DFT results

Q: What does ωB97X-D3(BJ) give for the gas-phase reaction Al(CH3CH(CH3)O)(CH3)2 + Si(NH2)(OSiH3)3 → Al(CH3CH(CH3)O)(CH3)(NH2) + Si(CH3)(OSiH3)3 (second reactant: a molecular model of an amino group on oxide; surface modeled: silicon oxynitride)?
A: The Al–N internuclear separation for the new bond in the first-listed product is 1.78 Å, the Mayer bond order of the new Al-N bond in the first product is 1.18, the charge on Al in the first product from Hirshfeld population analysis is 0.60 e, the length of the newly formed Si–C bond in the second product is 1.84 Å, the Si–C Mayer bond order in the second product (new bond) is 1.22 and the Hirshfeld partial charge on Si at the reaction center of the second product is 0.57 e.

Q: What does ωB97X-D3(BJ) give for the gas-phase protonolysis AlH(CH3)2 + (CH3)3CNH2 → AlH((CH3)3CNH)(CH3) + CH4?
A: The Al–N internuclear separation for the new bond in the first-listed product is 1.78 Å, the Mayer bond order of the new Al-N bond in the first product is 1.22, the charge on Al in the first product from Hirshfeld population analysis is 0.51 e, the length of the newly formed H–C bond in the second product is 1.10 Å and the H–C Mayer bond order in the second product (new bond) is 1.00.